Computed values

| formula | system | method | remark | result |
|---|---|---|---|---|
| OH-terminated α-cristobalite SiO2(101) with 4.9 single Si-OH groups per nm² | band of the C-C stretch of CH3 bonded to C (mixed with the Si-O stretch of O bonded to C and Si; O-C stretch of CH2 bonded to C and O; one mode per cell) at the reacting site after the step O-H* + SiMe3(OEt) → O-SiMe2(OEt)* + CH4, 1.6 nm² cell | DFT-PBEsol | the product may have lower forms | mean length of the stretching bonds 1.506 Å |
| β-Si3N4(0001) with 6.0 NH2/nm² and 6.0 NH/nm² | band of the antisymmetric N-H stretch of weakly hydrogen-bonded NH2 bonded to Si (4 modes per cell) at the reacting site before the step N-H* + HfCl4 → N-HfCl3* + HCl, 1.5 nm² cell | r2SCAN+rVV10 | - | mean length of the stretching bonds 1.011 Å; Cartesian force constant between the bond's two atoms (along the bond) 41.8 eV/Å²; hydrogen-bond length from H to N 2.24 Å |
| otherwise H-terminated Si(110) | band of the Si-H stretch of SiH bonded to Ge and two Si (one mode per cell) at the reacting site after the step GeH4(g) → GeH3* + H* (at two bonded surface atoms (bare Ge and bare Ge)), 1.3 nm² cell | DFT-PBEsol | the product may have lower forms | mean length of the stretching bonds 1.509 Å |